DFT results

scandium nickel aluminum germanide Sc<sub>2</sub>NiAl<sub>4</sub>Ge<sub>2</sub> (space group I4/mmm, No. 139) | DFT-PBEsol | density of electronic states g(E) within roughly 0.2 eV on either side of the Fermi level: 0.346 states/eV per atom | isotropic shear modulus μ (Hill approximation): 61.44 GPa | polycrystalline Young's modulus (Hill): 153.7 GPa | second-order elastic constant C<sub>11</sub>: 190.8 GPa | second-order elastic constant C<sub>12</sub>: 57.29 GPa | second-order elastic constant C<sub>13</sub>: 52.65 GPa
zirconium aluminum oxide Zr<sub>6</sub>AlO (space group R-3, No. 148), (11-20) face, slab thickness = 4.2 Å | HISS | density of electronic states g(E) within roughly 0.2 eV on either side of the Fermi level: 0.770 states/eV per atom
V3Mo2Rh (space group P4/mmm), (110) surface, 6.4 Å film | DFT-HSE06 | density of electronic states g(E) within roughly 0.2 eV on either side of the Fermi level: 0.712 states/eV per atom
YRuO4 (space group P21/c), (001) surface, 3.6 Å film | DFT-PBEsol (remark: doubtful: this method may have relaxed the cell to another structure than the given one) | density of electronic states g(E) within roughly 0.2 eV on either side of the Fermi level: 0.934 states/eV per atom